DFT results

## Ba2Mg4Se5S (C2)
DFT (LDA) results
remark: doubtful: it includes the strain energy of another functional's geometry
BaMg2S3–BaMg2Se3 mixing energy (Immm endmembers as reference): 0.455 meV/atom

## BaMg2SeS2 (Immm)
DFT (LDA) results
remark: doubtful: it includes the strain energy of another functional's geometry
BaMg2S3–BaMg2Se3 mixing energy (Immm endmembers as reference): -9.606 meV/atom